compound & space group & system & theory & remark & atomic volume [Å3/atom] \\
\hline
RuNi2Si4 & R-3m & - & r²SCAN & - & 13.3 \\
Co4Fe3Ni & P-4m2 & at 6 GPa & LDA & doubtful & 9.6 \\
TiCo2NiSi4 & Pm & - & r²SCAN & - & 12.5 \\
InGa$_5$AsSb$_5$ & P3m1 & +2.4% uniaxial strain along [0001] & r2SCAN-L & - & 29.3 \\